Simulation summary

Q: What does DFT-PBEsol give for a substitutional Ta impurity at the Mn site in tau-manganese aluminum (space group P4/mmm) (1 out of 16)?
A: The DOS near EF (about ±0.4 eV) is 0.617 states/eV per atom, the spin polarization near EF is -28.90 % and the largest local magnetic moment (spin contribution) is 2.539 μB.

Q: What does BEEF-vdW give for a neutral vacant Sb site in TiMn2Sb (space group Fm-3m) (simulation box of 32 atoms) (remark: doubtful)?
A: The DOS near EF (about ±0.4 eV) is 0.757 states/eV per atom, the spin polarization near EF is -30.17 %, the M_tot per cell is 36.9 μB and the largest local magnetic moment (spin contribution) is 3.132 μB.

Q: What does r2SCAN+D3(BJ) give for a substitutional N impurity at the S site (site 2 of 3) in Ta2PdS6 (space group C2/m) (1 out of 18)?
A: The DOS near EF (about ±0.4 eV) is 0.172 states/eV per atom.

Task: estimate the vdW-DF3-opt1 result for a neutral vacant Ag site in Sr6AgIn (space group C2/m) (simulation box of 32 atoms).
Answer: DOS near EF (about ±0.4 eV) 1.043 states/eV per atom

Task: estimate the r2SCAN+SOC result for a substitutional In impurity at the Si site in RuNi3Si8 (space group Fmmm) (1 out of 16).
Answer: DOS near EF (about ±0.4 eV) 0.238 states/eV per atom

Task: estimate the mBEEF result for S substituting for N (next to 6 Ta) in Ta2Nb4C3N3 (space group P-3m1) (1 in 12).
Answer: DOS near EF (about ±0.4 eV) 0.310 states/eV per atom

Task: estimate the optB86b-vdW result for Bi substituting for Sb (next to 4 In) in In4AlAs3Sb2 (space group R3m) (1 in 8).
Answer: DOS near EF (about ±0.4 eV) 0.069 states/eV per atom

Task: estimate the hybrid DFT (HSE06) result for a substitutional Cu impurity at the Ag site in Mg2NiAg (space group Fm-3m) (1 out of 8).
Answer: DOS near EF (about ±0.4 eV) 0.326 states/eV per atom